* Na3LiTi2Si4O14·2H2O (C2/c): DFT-r2SCAN hole effective mass at 6° from the normal to the bc plane 15 m₀, m*h,b 18 m₀
* TaOI2Br (C2/m): r2SCAN+rVV10 m*h,b 0.36 m₀, hole effective mass at 5° from the c* axis 7.4 m₀, m* of holes at 5° from the a-axis 33 m₀
* Cs₆BrF₅ (No. 12): r2SCAN+rVV10 effective hole mass mh parallel to [10−1] 0.71 m₀
* CdO (I4/mcm): DFT-r2SCAN hole effective mass in the ab plane 3.3 m₀, hole eff. mass (c direction) 0.45 m₀
* C₃₆H₁₆N₄O₂ (No. 2): r2SCAN+rVV10 m* of holes at 5° from the a-axis 0.89 m₀, effective mass of holes at an angle of 5° to [1−11] 9.5 m₀
* CsAgPS3 (C2/m): r2SCAN+rVV10 m*h,b 0.92 m₀, effective mass of holes at an angle of 2° to [10−1] 1.9 m₀, effective mass of holes at an angle of 25° to [101] 8.8 m₀
* osarsite (OsAsS): DFT-r2SCAN m*h,b 0.67 m₀, m* of holes at 9° from the a-axis 1.4 m₀, hole effective mass at 9° from the c* axis 2.7 m₀
* Rb₃YAc₂O₆ (No. 12): DFT-r2SCAN m* of holes at 11° from the a-axis 2.0 m₀, m*h,b 3.1 m₀, hole effective mass at 11° from the c* axis 8.9 m₀
* CdAl₄As₄Se (No. 160): DFT-r2SCAN hole effective mass in the ab plane 0.54 m₀, hole eff. mass (c direction) 3.2 m₀
* C₁₂H₁₂CoN₈ (No. 14): r2SCAN+rVV10 hole eff. mass (c direction) 0.99 m₀, m*h,b 3.0 m₀
* Fr2MnH5 (I4mm): DFT-r2SCAN hole effective mass in the ab plane 15 m₀, hole eff. mass (c direction) 5.9 m₀
* CaCe₂Se₂F₄ (No. 139): DFT-r2SCAN hole effective mass in the ab plane 2.8 m₀
* RbTaWO6 (Imma): DFT-r2SCAN m*h,b 1.3 m₀, hole eff. mass (c direction) 2.8 m₀, mh* (∥ a) 4.8 m₀
* C₁₂H₂AgBr₂N₄ (No. 2): r2SCAN+rVV10 hole effective mass at 10° from the c* axis 1.2 m₀, hole mass 11° off the (010) normal 2.2 m₀, m* of holes at 6° from the a-axis 6.5 m₀
* CaCuGe2O6 (P21/c): DFT-r2SCAN m*h,b 8.7 m₀, hole eff. mass (c direction) 25 m₀
* Dy₃NiAlS₇ (No. 173): DFT-r2SCAN hole effective mass in the ab plane 1.9 m₀, hole eff. mass (c direction) 3.7 m₀